[HSE06 + one-dimensional multiphonon theory] monoclinic ZrO2 (space group P21/c), Cd on Zr's site, net spin 1 μB at charge +1 and 0 μB at charge 0 (remark: the same atoms are lower as another defect; the host also self-traps holes; from an extrapolated curve; near or past the s-wave limit, so it only shows fast capture; such values missed their lab check badly, and real capture can be far faster): hole capture cross-section σ_p at room temperature via direct multiphonon emission, defect charge q = 0 before capture = 1.2e-14 cm², hole capture cross-section σ_p at 150 K via direct multiphonon emission, defect charge q = 0 before capture = 1.3e-14 cm², hole capture cross-section σ_p at 450 K via direct multiphonon emission, defect charge q = 0 before capture = 1.1e-14 cm², nonradiative hole capture coefficient at room temperature, direct multiphonon emission, for a centre initially in charge state 0 = 7.5e-08 cm³/s, E_a(σ_p) near 300 K, q = 0 before capture = 0.00 eV